First-principles data

At the the study of a defect (r²SCAN, against HSE06's band edges) level, the point defect Co_i in Mg2ZnO3 in P-3m1, no. 164 shows a ΔEf of the defect at midgap under optimal growth conditions for its formation of 4.48 eV and a ΔEf of the interstitial (EF at mid-gap, μ of the pure element) of 4.48 eV.
At the DFT (r2SCAN) level, ZrWMo in Imma, no. 74 shows an incompressibility of 210 GPa.